DFT results

Task: estimate the transition-state theory on optB88-vdW//r²SCAN+rVV10 (no better than guessing on published processes) result for the initial uptake of tetrakis(dimethylamido)hafnium after the inhibitor 1-hexyne (100 Pa; a layer with a one-molecule gap in each cell wherever it stays) on bare W(110) versus amorphous Si3N4 with 4.3 NH2 and 4.3 NH per nm² (precursor at 10 Pa) (remark: r2SCAN+rVV10 missed its lab check on sticking probabilities; first steps on ideal surfaces, not a film's selectivity; one patch of a glass that a learned potential made; the slab has a lower form; this approach missed its lab check on selectivity; uptake on W(110) is rough).
Answer: log10 of the uptake rate on W(110) over that on Si3N4 (150 °C) -20.9, log10 of the uptake rate on W(110) over that on Si3N4 (250 °C) -17.3 and log10 of the uptake rate on W(110) over that on Si3N4 (350 °C) -14.6